Calculated properties

With PBEsol, at 300 K with vibrations, we obtain for NdRe2Si2 (Imma) a volume at 300 K with vibrations by PBEsol of 17.75 Å³ per atom.

With PBEsol, at 300 K with vibrations, we obtain for Er2NiSn6 (Cmmm) a volume at 300 K with vibrations by PBEsol of 23.32 Å³ per atom.

With PBEsol, at 300 K with vibrations, we obtain for orthorhombic SrTa2S4 (Imm2) a volume at 300 K with vibrations by PBEsol of 20.60 Å³ per atom.

Calculations on hexagonal ZrBeP (P63/mmc) with PBEsol, at 300 K with vibrations yield a volume at 300 K with vibrations by PBEsol of 13.52 Å³ per atom.

With PBEsol, at 300 K with vibrations, we obtain for tetragonal MoBeB (I41md) a volume at 300 K with vibrations by PBEsol of 9.28 Å³ per atom.

Calculations on hexagonal Er2CBi (P63/mmc) with PBEsol, at 300 K with vibrations yield a volume at 300 K with vibrations by PBEsol of 21.54 Å³ per atom.

Calculations on skutterudite YRu4P12 with PBEsol, at 300 K with vibrations yield a volume at 300 K with vibrations by PBEsol of 15.20 Å³ per atom.

With PBEsol, at 300 K with vibrations, we obtain for NaPbBi2 (P4/mmm) a volume at 300 K with vibrations by PBEsol of 29.88 Å³ per atom.